Task: estimate the rev-vdW-DF2 result for an ordered monolayer of the thiol C7H8S (R-SH → RS* + ½ H2, R = benzyl) on clean Pt(111) single-crystal surface (4.28 molecules per nm², 2 per cell) (remark: this kind of calculation missed its lab check; such changes were mostly too negative).
Answer: change in work function on coating -2.21 eV

Task: estimate the optB88-vdW on rev-vdW-DF2 geometries result for an ordered monolayer of the amine C4H11N (R-NH2 → RNH2*, R = butyl) on bare m-ZrO₂(001) surface (2.48 molecules per nm², 2 per cell) (remark: this kind of calculation missed its lab check; such changes were mostly too negative; the surface may rebuild to a lower form; includes a rearrangement of the surface).
Answer: change in work function on coating (the step in the vacuum level, with no band bending) -1.52 eV

Q: What does r2SCAN+rVV10 on rev-vdW-DF2 geometries give for an ordered monolayer of the carboxylic acid C8H8O2 (R-COOH → RCOO* + H*, R = benzyl, H* on a surface anion) on TiO₂(101) (anatase, clean surface) (3.45 molecules per nm², 2 per cell) (remark: this kind of calculation missed its lab check; such changes were mostly too negative)?
A: The change in work function on coating (the step in the vacuum level, with no band bending) is -1.14 eV.

Q: What does rev-vdW-DF2 give for an ordered monolayer of the alkyne C10H18 (R-C≡CH → RCC* + ½ H2, R = octyl) on clean Al(111) single-crystal surface (4.84 molecules per nm², 1 per cell) (remark: this kind of calculation missed its lab check; such changes were mostly too negative; a thicker slab binds a little more weakly)?
A: The change in work function on coating is -1.44 eV.

Task: estimate the r2SCAN+rVV10 on rev-vdW-DF2 geometries result for an ordered monolayer of the thiol C8H18S (R-SH → RS* + ½ H2, R = octyl) on clean Re(0001) single-crystal surface (5.08 molecules per nm², 1 per cell) (remark: this kind of calculation missed its lab check; such changes were mostly too negative).
Answer: change in work function on coating -1.77 eV

Task: estimate the rev-vdW-DF2 result for an ordered monolayer of the amine C8H19N (R-NH2 → RNH2*, R = octyl) on clean (110) facet of RuAl (3.19 molecules per nm², 2 per cell) (remark: this kind of calculation missed its lab check; r2SCAN+rVV10's magnetism here may be an artefact; such changes were mostly too negative).
Answer: change in work function on coating -2.31 eV

Task: estimate the BEEF-vdW on rev-vdW-DF2 geometries result for an ordered monolayer of the phosphonic acid C11H23O3P (R-PO(OH)2 → RPO3H* + H*, R = undec-10-enyl, H* on a surface anion) on clean (10-10) facet of GaN (3.04 molecules per nm², 1 per cell) (remark: this kind of calculation missed its lab check; such changes were mostly too negative; protons moved, so the layer isn't quite the equation's product).
Answer: change in work function on coating (the step in the vacuum level, with no band bending) 0.86 eV

Q: What does r2SCAN+rVV10 on rev-vdW-DF2 geometries give for an ordered monolayer of the carboxylic acid C12H25NO2 (R-COOH → RCOO* + ½ H2, R = 11-aminoundecyl) on clean Ni(111) single-crystal surface (4.81 molecules per nm², 1 per cell) (remark: this kind of calculation missed its lab check; such changes were mostly too negative)?
A: The change in work function on coating is -2.30 eV.

Q: What does optB88-vdW on rev-vdW-DF2 geometries give for an ordered monolayer of the alkyne C14H26 (R-C≡CH → RCC* + ½ H2, R = dodecyl) on clean Rh(111) single-crystal surface (4.02 molecules per nm², 1 per cell) (remark: this kind of calculation missed its lab check; such changes were mostly too negative; noisy by about 0.05 eV)?
A: The change in work function on coating is -1.46 eV.

Q: What does BEEF-vdW on rev-vdW-DF2 geometries give for an ordered monolayer of the carboxylic acid C13H23F3O2 (R-COOH → RCOO* + ½ H2, R = 12,12,12-trifluorododecyl) on bare Ir(111) (3.93 molecules per nm², 1 per cell) (remark: this kind of calculation missed its lab check; such changes were mostly too negative)?
A: The change in work function on coating is -0.63 eV.

Task: estimate the rev-vdW-DF2 result for an ordered monolayer of the alcohol C12H26O (R-OH → RO* + H*, R = dodecyl, H* on a surface anion) on bare rutile SnO2(110) (2.33 molecules per nm², 1 per cell) (remark: this kind of calculation missed its lab check; sensitive to the slab's thickness; such changes were mostly too negative).
Answer: change in work function on coating (the step in the vacuum level, with no band bending) -1.24 eV

Q: What does BEEF-vdW on rev-vdW-DF2 geometries give for an ordered monolayer of the amine C4H11N (R-NH2 → RNH2*, R = butyl) on clean Ru(10-10) single-crystal surface (3.49 molecules per nm², 2 per cell) (remark: this kind of calculation missed its lab check; such changes were mostly too negative)?
A: The change in work function on coating is -2.51 eV.

Q: What does r2SCAN+rVV10 on rev-vdW-DF2 geometries give for an ordered monolayer of the silanetriol C11H24O3Si (O-H* + R-Si(OH)3 → O-Si(OH)2R* + H2O, R = undec-10-enyl) on 4H-SiC(0001) with one OH on every top-layer Si atom (4.88 molecules per nm², 2 per cell) (remark: this kind of calculation missed its lab check; on the hexagonally stacked one of this polytype's two terraces; such changes were mostly too negative; the silanes aren't cross-linked; the uncoated slab has two close forms, which differ in work function)?
A: The change in work function on coating (the step in the vacuum level, with no band bending) is 0.30 eV.

Q: What does BEEF-vdW on rev-vdW-DF2 geometries give for an ordered monolayer of the phosphonic acid C6H2F5O3P (R-PO(OH)2 → RPO3H* + H*, R = pentafluorophenyl, H* on a surface anion) on adsorbate-free α-Al₂O₃(0001) (2.56 molecules per nm², 1 per cell) (remark: this kind of calculation missed its lab check; such changes were mostly too negative; protons moved, so the layer isn't quite the equation's product; includes a rearrangement of the surface)?
A: The change in work function on coating (the step in the vacuum level, with no band bending) is 1.27 eV.

Q: What does BEEF-vdW on rev-vdW-DF2 geometries give for an ordered monolayer of the phosphonic acid C6H7O3P (R-PO(OH)2 → RPO3H* + ½ H2, R = phenyl) on clean Ag(111) single-crystal surface (4.63 molecules per nm², 2 per cell) (remark: this kind of calculation missed its lab check; such changes were mostly too negative)?
A: The change in work function on coating is -0.59 eV.

Q: What does optB88-vdW on rev-vdW-DF2 geometries give for an ordered monolayer of the alcohol C10H5F17O (R-OH → RO* + ½ H2, R = 1H,1H,2H,2H-perfluorodecyl) on clean Au(111) single-crystal surface (2.75 molecules per nm², 1 per cell) (remark: this kind of calculation missed its lab check; such changes were mostly too negative; noisy by about 0.05 eV; without the herringbone reconstruction)?
A: The change in work function on coating is 0.61 eV.